[r2SCAN] K2Pu3O10 in I4/mmm: calculated density = 7.14 g/cc, decomposition energy ΔE_d (compound minus competing phases) = 175 meV/atom, cohesion energy = 5.13 eV atom⁻¹, DOS at the Fermi level = 0.24 per eV per atom
[r2SCAN+rVV10] BaHgSe₂ in #58: calculated density = 5.82 g/cc, cohesion energy = 3.40 eV atom⁻¹
[r2SCAN] L12 LaPd₃ in #221: calculated density = 10.26 g/cc, decomposition energy ΔE_d (compound minus competing phases) = -59 meV/atom, cohesion energy = 4.88 eV atom⁻¹, DOS at the Fermi level = 0.23 per eV per atom
[r2SCAN] Cu4Mn5F18 in C2: calculated density = 4.41 g/cc, decomposition energy ΔE_d (compound minus competing phases) = 26 meV/atom, cohesion energy = 4.17 eV atom⁻¹
[r2SCAN] LiIr₂Sb in #225: calculated density = 14.61 g/cc, decomposition energy ΔE_d (compound minus competing phases) = 96 meV/atom, cohesion energy = 4.86 eV atom⁻¹, DOS at the Fermi level = 0.48 per eV per atom
[r2SCAN] RbF3 in R-3m: calculated density = 2.45 g/cc, decomposition energy ΔE_d (compound minus competing phases) = 43 meV/atom, cohesion energy = 2.36 eV atom⁻¹
[r2SCAN+rVV10] PbVO₃Cl in #62: calculated density = 6.08 g/cc, decomposition energy ΔE_d (compound minus competing phases) = -15 meV/atom, cohesion energy = 5.12 eV atom⁻¹
[r2SCAN] VSiB in #141: calculated density = 5.01 g/cc, decomposition energy ΔE_d (compound minus competing phases) = 28 meV/atom, cohesion energy = 5.78 eV atom⁻¹, DOS at the Fermi level = 0.25 per eV per atom
[r2SCAN] IrAsS in Pca21: calculated density = 10.13 g/cc, decomposition energy ΔE_d (compound minus competing phases) = -167 meV/atom, cohesion energy = 5.02 eV atom⁻¹; vs observed: IrAsS (pyrite-type derivative): density 10.23 g/cm³ (298 K, X-ray density)
[r2SCAN] NiCu2Zn in I-4m2: calculated density = 9.05 g/cc, decomposition energy ΔE_d (compound minus competing phases) = 27 meV/atom, cohesion energy = 3.58 eV atom⁻¹, DOS at the Fermi level = 0.30 per eV per atom
[r2SCAN+U] TiF₂ in #162: calculated density = 3.63 g/cc, decomposition energy ΔE_d (compound minus competing phases) = 116 meV/atom; vs observed: TiF2 (phase not stated): density 3.79 g/cm³ (powder, 298 K)
[PBE] Rb₂Ni₃S₄ in #69: calculated density = 3.75 g/cc, decomposition energy ΔE_d (compound minus competing phases) = -114 meV/atom, cohesion energy = 3.86 eV atom⁻¹